Computed values

At the r²SCAN with HSE06 band edges level, interstitial Pd in beta-Ga2O3 [C2/m] (remark: a further charge may be stable; a lower state may be missing) shows a highest stable charge state of 4 e and a lowest stable charge state of 0.00 e.

According to harmonic transition-state theory on RPBE//rev-vdW-DF2, Al(CH3)3F* → Al(CH3)3* + F* on the Al-terminated Al3Ti(110) surface has a log10 of the rate constant of the forward reaction in s⁻¹ at 200 °C of 2.2, a log10 of the rate constant of the forward reaction in s⁻¹ at 300 °C of 3.9, a log10 of the rate constant of the forward reaction in s⁻¹ at 400 °C of 5.2 and a lg(k_rev/s⁻¹) at 300 °C, site-normalised, unit coverages of 8.2.

According to r²SCAN on r²SCAN+rVV10 geometries, a surface Zr atom (bonded to 5 O; 0.9 Å below the surface's top heavy atom; one of 4 alike) of bare monoclinic ZrO2(001) (remark: the surface is metastable, as it has a lower form) has a ground-state q_Bader(Zr) of 2.58 e and a Zr Bader charge (core-hole state, incl. hole charge) of 2.62 e.

At the r²SCAN-D4//PBE0-D3(BJ) level, the gas-phase reaction CH3CH2I → C2H4 + HI (remark: the same calculation in ωB97M-V missed its lab check on main-group barriers) shows a ΔH‡_298 (single step) of 198.3 kJ/mol.

At the transition-state theory on r²SCAN+rVV10 level, the reaction [C4H10N]H* + RuO4 → [C4H10N]ORuO2(OH)* at a full inhibitor layer of butylamine (bound by BuNH2 → C4H11N*; 1.7 per nm²) on amorphous Si3N4 with 4.3 NH2 and 4.3 NH per 100 Å² of surface (1.16 nm² cell, gas at 10 Pa) (remark: not checked against measurements; its edge-sharing tetrahedra may be unusually reactive; one patch of a glass that a learned potential made; the slab has a lower form; with estimated vibrations) shows a log10 of the rate constant of the reverse reaction in s⁻¹ at 250 °C of -6.4 and a log10 of the reaction probability per surface collision at 250 °C of -1.0.

According to transition-state theory on ωB97M-V//r²SCAN+rVV10, the reaction O-H* + B2H6 → O-B2H5* + H2 on amorphous Al2O3 with 7.2 OH per 100 Å² of surface (1.11 nm² cell, gas at 10 Pa) (remark: r2SCAN+rVV10 missed its lab check on sticking probabilities; a higher saddle may lie on the way; one patch of a glass that a learned potential made; other bonds change too; the slab has a lower form) has a log10 of the rate constant of the reverse reaction in s⁻¹ at 250 °C of 0.0 and a log10 of the reaction probability per surface collision at 250 °C of -6.8.

At the rev-vdW-DF2 level, CH3CHCH2* dissociation to CH3CHCH* + H* on the TiN(100) surface exposing both N and Ti shows a C-H bond length in the transition state (breaking bond) of 1.54 Å, an imaginary frequency of the transition state (magnitude, rigid slab) of 1000 cm⁻¹, a net Bader charge on the adsorbate in the activated complex of -0.16 e and a ZPE correction to the forward barrier of -0.15 eV.

At the PBEsol level, polar orthorhombic Hf0.5Zr0.5O2 containing Ge on 3.12% of cation sites and uncompensated V_O on 1.56% of O sites (stress-free, one quasi-random Zr16Hf15GeO63 cell, single domain, axis 1 the long one and 3 along the polarization as counted from fluorite) (remark: not checked against measurements) shows a piezoelectric modulus e33 of -1.52 C/m², a piezoelectric modulus e31 of -1.53 C/m², a piezoelectric modulus e32 of -1.63 C/m², a piezoelectric modulus e15 of -0.41 C/m² and a piezoelectric modulus e24 of 0.70 C/m².

According to HSE06-D3(BJ)//r²SCAN+rVV10, the reaction In(OiPr)2* + iPrOH(g) → In(OiPr)3* + H* (on O) at a top In atom (originally bonded to 5 O) on bare bixbyite In2O3(111) (1.78 nm² cell) (remark: not checked against measurements; a state may be metastable) has a reaction energy of the ligand uptake step of -0.54 eV.

At the RPBE level, an ordered alloy with P on 1 of 8 As sites in GaAs [F-43m] (neutral Ga8As7P cell of symmetry F-43m, in tension along [111], other stresses relaxed) (remark: not checked against measurements; earlier instabilities weren't tested) shows a tensile σ_ideal (first true-stress peak) of 9.82 GPa, an engineering strain corresponding to the ideal tensile strength of 14 % and a Δσ_ideal/σ_ideal(pure host) of 2.6 %.

At the r2SCAN level, the C40 TaSi2(0001) / 7 atomic planes of N-terminated rock-salt TiN(111) / C40 TaSi2(0001) junction (listed from the bottom up, matched at 3:7:3 surface cells, strained by up to 3%, each crystal's close-packed rows turned from the last one's by 17° then 17°) (remark: an idealized interface) shows a net Bader charge per unit area of the lower TaSi2 of 10.3 e/nm², a net Bader charge of the TiN normalised by interface area of -20.6 e/nm² and an upper-TaSi2 net Bader charge per unit area of 10.3 e/nm².

At the PBEsol ΔSCF on r²SCAN+rVV10 geometries level, a C atom (in C5H9O2; bonded to 3 H and C; one of 3 alike) of reacted tBuCOOH (split into C5H9O2 (on Si) and H (on O)) on dried amorphous SiO2 substrate with exposed, strained silicon sites and 1.4 × 10¹⁴ free OH groups per cm² (coverage 0.69 per nm²) (remark: not checked against measurements; one small patch, and a learned potential made the glass; the surface is metastable, as it has a lower form; other products may be lower) shows a core-level C 1s binding-energy shift (relative to C bonded to 3 H and C in gaseous tBuCOOH) of 0.00 eV.

At the r²SCAN+rVV10 level, wurtzite AlN containing 8.33 at.% boron relative to total cations ((0001) film at -1% biaxial strain, one quasi-random Al44B4N48 cell) (remark: not checked against measurements) shows an a-axis length of 3.031 Å and a unit-cell dimension along the c axis of 4.934 Å.

According to PBEsol ΔSCF on r²SCAN+rVV10 geometries, a surface Ga atom (bonded to 4 O; 1.6 Å below the adsorbate-free surface's top heavy atom) beside the adsorbed product of the step O-ZnEt* + H2O → O-Zn(OH)* + C2H6 (earlier: ZnEt2 binds at O-H and loses Et as C2H6) on a-InGaZnO4 functionalized with OH at 6.9 groups/nm² (coverage 0.86 per nm²) (remark: its lab check passed, but had no case like this; one small patch, and a learned potential made the glass; the surface is metastable, as it has a lower form; its calibration, in a metal, may not carry over; the product may have lower forms) has a BE(Ga 2p3/2) relative to E_vac of the surface prior to adsorption (single-line experimental calibration) of 1122.03 eV.

At the r²SCAN+rVV10 level, wurtzite Ga0.75Sc0.25N containing 12.5 at.% yttrium relative to total cations (stress-free, one quasi-random Ga30Sc12Y6N48 cell, uniform polarization reversal through the layered hexagonal structure) shows a P_s = ΔP/2 along the c axis of 106.8 μC/cm², a mean anion travel with respect to the cation sublattice of 1.115 Å and an average dynamical charge per anion along the switching path of -3.04 e.

According to RPBE, Al at the Σ3(112)[1-10] symmetric tilt GB in fcc Ir (1.38 solute atoms per nm²) (remark: the same calculation in r2SCAN missed its lab check) has a segregation energy at the most favorable segregation site, referenced to the lowest-energy bulk Ir site (negative means segregation is favorable) of -0.08 eV.

According to HISS, V_O–N complex near the a-Al2O3/a-InGaZn4O7 interface (0.2 Å into the amorphous Al2O3 from interface 1) (remark: one site in one model; a nearby site is lower; a lower state of another sort isn't counted; not checked against measurements) has an energy required to remove the N atom to a free neutral atom at fixed defect charge +1 of 3.70 eV.

At the r²SCAN-D4//PBE0-D3(BJ) level, the gas-phase reaction Al(CF3)Cl2 → Al(CF3)Cl + Cl (remark: not checked against measurements) shows an enthalpy of bond dissociation at 298 K of 477.1 kJ/mol.

At the r²SCAN-D4//ωB97X-D3(BJ) level, the gas-phase dissociative electron attachment e⁻ + Hf(OMe)4(NHMe2) → Hf(OMe)3(NHMe2) + OCH3⁻ (remark: not checked against measurements) shows a thermochemical threshold at 0 K of 3.51 eV.

According to a collision-limit estimate on r²SCAN-D4//PBE0-D3(BJ), the gas-phase reaction Ru(CO)4(OH2) → Ru(CO)4 + H2O (remark: not checked against measurements) has a log10(k∞,max/s⁻¹) at 200 °C of 12.3 and a log10(k∞,max/s⁻¹) at 300 °C of 13.1.

At the r²SCAN+rVV10 on r²SCAN geometries level, a single interstitial Ru atom in a-GeSe2 (mean over cells' lowest sites) (remark: not checked against measurements; a learned potential made the glass; the guest binds to a flaw of the glass in some cells; charge or spin leaves the guest in some cells; inside a band) shows a (3+/2+) thermodynamic transition level above the valence band edge of -0.73 eV.

According to PBEsol on rescaled r²SCAN geometries, a free-standing 1.77 nm thick (001) film of NbAs [I41md] (12 atomic layers, unlike faces with the top one Nb-terminated, with 8.3 H atoms/nm² adsorbed in an ordered layer on the top face, 300 K, current along the less conductive in-plane <100> axis) (remark: not checked against measurements; functionals differ widely on its moments) has a ballistic conductance per unit width for a Fermi level shift of -0.2 eV of 7.85 G₀/nm, a ballistic conductance per unit width for a Fermi level shift of -0.1 eV of 7.77 G₀/nm, a ballistic conductance per unit width for a Fermi level shift of +0.1 eV of 4.60 G₀/nm and a ballistic conductance per unit width for a Fermi level shift of +0.2 eV of 3.28 G₀/nm.

At the ωB97X-D3(BJ) level, gaseous Ru(O2CH)3⁺ (triplet, cation of: tris(formato)ruthenium) shows a ZPE of 2.013 eV.

At the PBEsol level, the band of the bend of SiH bonded to Ge and two Si (the lower in wavenumber of 2 such; one mode per cell) at the reacting site before the step H* + Cl* → HCl(g) (at the two atoms of one dimer (Si-H and Ge-Cl)) on otherwise unpassivated Si(001)-2×1 surface (2.4 nm² cell) (remark: not checked against measurements; rough, from few k-points) shows an in-plane IR intensity per cell (x + y) of 87 km/mol.